First-principles data

Formula  Space group  System  Method  Remark  Result
reaction Ru(Me-amd)2* → Ru(CH3NC(CH3)NCH2)(Me-amd)* + H* on Ru(10-11)  -  Me-amd: N,N'-dimethylacetamidinate  rev-vdW-DF2  -  C-H separation at the saddle point for the dissociating bond 1.54 Å; ν‡ (magnitude of the imaginary frequency, fixed slab) 923 1/cm; net Bader charge of the adsorbate at the transition state -0.87 e; ZPE difference between transition state and initial state -0.16 eV
α-cristobalite SiO2(101) with 4.9 single silanols per nm²  -  C atom (in a molecule with no bond to the surface; bonded to 3 C) of intact adsorbed benzaldehyde, coverage 0.61 per nm²  PBEsol ΔSCF on r2SCAN+rVV10 geometries  its lab check passed, but had no case like this  E_B(C 1s) (adsorbate-free surface E_vac = 0, calibrated to one experimental line) 290.89 eV
a-InGaZnO₄ model prepared by cooling at 3 K/ps  -  In atom (neighbours O at 2.08, 2.11, 2.17, 2.18, 2.33 and 2.51 Å; nearest metal Ga at 3.18 Å; 3.87 Å from the defect) at interstitial H (charge 0; as H on metal; nearest metals Zn at 1.7 Å, Zn at 1.8 Å, Ga at 2.9 Å, Zn at 3.4 Å and Zn at 3.5 Å)  r2SCAN  a learned potential made the glass; this method's Ga and In couplings were 30 to 70% too small in two measured radicals; the isotropic part lacks core polarization; this form is never the stable one in HSE06  isotropic hyperfine parameter a for In-115 -92.2 MHz; ¹¹⁵In hyperfine coupling tensor principal component (smallest in magnitude) -90.8 MHz; second-strongest principal hyperfine coupling to the indium-115 nucleus -92.4 MHz; largest-magnitude principal value of the ¹¹⁵In hyperfine tensor -93.4 MHz
Sc-doped wurtzite AlN with Sc on 16.7% of cation sites, confined to alternate (0001) planes  -  stress-free, Al40Sc8N48 cell, single domain  PBEsol  -  second-order elastic constant C11 330 GPa; second-order elastic constant C12 139 GPa; second-order elastic constant C13 122 GPa; second-order elastic constant C33 273 GPa; second-order elastic constant C44 98 GPa
β-Si₃N₄(0001) surface with 6.0 OH/nm² and 6.0 NH/nm²  -  ordered monolayer of the aminosilane C6H17NSi (O-H* + R-SiMe2(NMe2) → O-SiMe2R* + HNMe2, R = ethyl), 2 molecules per nm², 1 per cell  BEEF-vdW on rev-vdW-DF2 geometries  this kind of calculation missed its lab check; such changes were mostly too negative  work function change upon coating (vacuum level shift, no band bending) -1.11 eV
the aqueous cleavage of the Si-O bond of SiF3-OSiH3 (a cluster model of SiO2) by OH⁻ with N(CH3)4⁺  -  3 further explicit waters, etchant at 1 mol/L, its parts already together, associative path  ωB97M-V/SMD//B3LYP-D4  this method missed its lab check  overall free-energy barrier ΔG‡ (25 °C, largest climb from the reactants or any earlier minimum) 71.8 kJ mol⁻¹; log10 of the per-bond transition state theory rate in s⁻¹ at 25 °C with 1 M preformed etchant complex 0.2
non-crystalline HfO₂ with 6.7 surface OH groups per square nanometer  -  reaction C4H9S* + H2O → BuSH + OH* at a full inhibitor layer of butanethiol (bound by BuSH + OH* → C4H9S* + H2O; 3.3 per nm²), 1.19 nm² cell  HSE06-D3(BJ)//r2SCAN+rVV10  r2SCAN+rVV10 missed its lab check on layers' densities and losses; from a constrained structure, not a true saddle; one patch of a glass that a learned potential made  ΔE‡ (from the adsorbed state) 0.89 eV; energy of the transition state with respect to the separated reactants 0.34 eV
thermal ALD of Mo on Mo(110) from Mo(N(CH3)2)4, then Al(CH3)3  -  doses: 10 Pa for 2 s then 100 Pa for 10 s, with 5 s purges  a mean-field microkinetic model on optB88-vdW//rev-vdW-DF2 (worse than guessing on published processes)  this model missed its lab check; the model has no sink for the precursor's carbon, so any that stays limits growth; saturation is unsure, as dense layers rebuild the surface; no growth of Mo, with solid C favoured; that may be false, as this functional puts deposition too far uphill  net growth per cycle of molybdenum at a deposition temperature of 100 °C 0.00 atoms/nm²; net growth per cycle of molybdenum at a deposition temperature of 200 °C 0.00 atoms/nm²; net growth per cycle of molybdenum at a deposition temperature of 300 °C 0.00 atoms/nm²; net growth per cycle of molybdenum at a deposition temperature of 400 °C 0.00 atoms/nm²
(2×1)-reconstructed Si(100) surface with one Si–NH₂ and one Si–H per dimer, all Si–NH₂ on the same side of the row  -  surface N atom (bonded to 2 H and Si; level with the surface's top heavy atom; one of 4 alike)  HSE06 ΔSCF on r2SCAN+rVV10 geometries  -  N 1s XPS binding energy on the vacuum scale with single-line experimental calibration 402.50 eV
4H-SiC  P63mc  Fe on Si's site, 4H polytype, hexagonal (h) Si site, charge -1, 5 unpaired electrons, no free-carrier scattering, averaged over directions  r2SCAN + T-matrix and Boltzmann transport  this method missed its lab check on dopants that give free carriers; the defect's scattering is probably a little low; leaves out scattering by the defect's spin or reorientation  κ_ph (T = 300 K, n_def = 1 × 10¹⁷ cm⁻³) 428 W m-1 K-1; lattice thermal conductivity κ_L (300 K, 1e18 defects/cm³) 420 W m-1 K-1; lattice heat conductivity for 1 × 10¹⁹ defects per cubic centimeter at 300 K 365 W m-1 K-1; lattice thermal conductivity κ_L (300 K, 1e20 defects/cm³) 229 W m-1 K-1; lattice part of the thermal conductivity at 300 K with 1 × 10²¹ defects per cm³ 108 W m-1 K-1
tetragonal copper dialuminide  I4/mcm  vacancy-mediated migration of rhodium, on Al's site, paired with a vacancy of Al, rich limits set by the pure elements or spontaneous vacancies, ignoring other compounds  r2SCAN  this method missed its lab check; diffusion in real samples may be far faster  Cu-rich activation energy for diffusion via equilibrium vacancies 1.96 eV; Al-rich activation energy for diffusion via equilibrium vacancies 2.20 eV
freestanding (001)-oriented monoclinic Hf₀.₅Zr₀.₅O₂ (P21/c) thin film with a thickness of 6 cation layers  -  Hf and Zr in alternate planes, with 1 × (O replaced by 2 Cl) on each face per 27 Å² cell  one-shot HSE06 on r2SCAN+rVV10 orbitals and geometries  not checked against measurements; the k-mesh can miss a band edge  IE (higher-E_vac face) 9.06 eV; E_vac − E_VBM at the surface with the lower E_vac 8.65 eV; electron affinity E_ea of the termination with the higher vacuum energy 4.07 eV; lower-vacuum-level-side electron affinity 3.66 eV; calculated energy gap (counting any surface states) 4.99 eV
Al-terminated Al₃Ti(110) surface with one Al atom at 1.1 Å depth replaced by Ge  -  -  RPBE on rescaled rev-vdW-DF2 geometries  the same calculation in rev-vdW-DF2 missed its lab check on pure metals  reaction energy ΔE for host + Ge(s) → Ge-substituted host + Al(s) -0.18 eV; E_segr from a like site at 4.0 Å depth to this site (negative if exothermic) -0.04 eV
gas-phase DEA reaction LaI₂ + e⁻ → LaI + I⁻  -  -  B2GP-PLYP-D3(BJ)//ωB97X-D3(BJ)  not checked against measurements; a ground state's spin is unsure  reaction threshold energy from thermochemistry at 0 K 1.06 eV
model 2 of SiO₂ on polar 4H-SiC surfaces  -  C atom (bonded to 4 Si at 1.81 to 1.99 Å; 1.8 Å from the defect's centre; 1.2 Å into the 4H-SiC from the interface at the Si face (0001) of 4H-SiC) at a Si dangling bond (backed by three C) (charge +1; 1.1 Å into the 4H-SiC from the interface at the Si face (0001) of 4H-SiC) in a stack  r2SCAN ΔSCF on HSE06 geometries  atoms' shifts narrowly missed their lab check; one small model of the interface  C 1s core-level shift (CLS) referenced to the same atom in the defect-free cell 0.96 eV
the gas-phase reaction SiH2(CH3)2 → SiH2CH3 + CH3  -  -  a collision-limit estimate on PBE0-D3(BJ) with Lindemann falloff  not checked against measurements  log k upper limit (base 10, k in s⁻¹) at 300 °C and 100 Pa N₂ -14.4
tetragonal CdPt  P4/mmm  -  r2SCAN  not checked against measurements  A_FS (sum of spin-up and spin-down) 27.1 Å⁻²; ⟨v_F⟩ 12.2 ×10⁵ m/s; DOS at E_F 0.261 states/(eV atom)
gaseous SiMe3(NHtBu)  -  name: (tert-butylamino)trimethylsilane  ωB97X-D3(BJ)  -  center-to-ligand Si-C separation 1.878 Å; Si–N separation 1.731 Å; θ_min(C–Si–C) 108 deg; largest C–Si–C bond angle 109 deg; smallest ∠(C–Si–N) 105 deg; max. bond angle C-Si-N 114 deg
bare Co(0001) versus amorphous SiO2 with 4.1 OH per nm²  -  initial uptake of HfCl4 after the inhibitor butanal (100 Pa; a layer with a one-molecule gap in each cell wherever it stays), precursor at 10 Pa  transition-state theory on r2SCAN+rVV10 (no better than guessing on published processes)  this method missed its lab check on sticking probabilities; first steps on ideal surfaces, not a film's selectivity; one patch of a glass that a learned potential made; the limits are for a further step that takes 1 s or no time; the slab has a lower form; this approach missed its lab check on selectivity; uptake on Co(0001) is rough  lower bound on log10(r_uptake on Co(0001) / r_uptake on SiO₂) at 350 °C -8.4; upper bound of log_10(r_Co(0001)/r_SiO₂), r = uptake rate, at 350 °C -6.8